First-principles data

* the N-terminated rock-salt TaN(111) / fcc Ir(111) junction, listed from the bottom up, matched at 3:4 surface cells, strained by up to 0.5%, each crystal's close-packed rows turned from the last one's by 30°: LAK + Landauer transport (remark: the same calculation in r2SCAN missed its lab check on sharp joins of pure metals; an idealized interface) ASR (area-specific resistance) 2.20 fΩ m², mean electron reflection coefficient for incidence from the bottom TaN layer 78.4 %, mean electron reflection probability for incidence from the upper Ir 80.6 %, Landauer conductance per unit area 0.3612 ×10¹⁵ S/m²
* antipolar orthorhombic ZrO2 (Pbca) with 12.5% of the cations replaced by Y and 6.25% of the anions by F, stress-free, Zr28Y4O60F4 SQS supercell, one configuration: DFT (PBEsol) (remark: not checked against measurements) total energy difference with respect to the polar Pca2_1 polymorph -8.8 meV per formula unit